Simulation summary

Task: estimate the r2SCAN result for AgAuSb$_2$Te$_4$ (space group C2/c).
Answer: E$_{form}$ -0.11 eV atom⁻¹

Task: estimate the r2SCAN result for NaZnSnSb (space group P2$_1$).
Answer: E$_{form}$ -0.26 eV atom⁻¹

Task: estimate the r2SCAN result for MnFe$_3$Ga (space group P2$_1$/m).
Answer: E$_{form}$ -0.04 eV atom⁻¹

Task: estimate the r²SCAN+U result for Cu$_2$NiTiO$_4$ (space group C2/c).
Answer: E$_{form}$ -1.76 eV atom⁻¹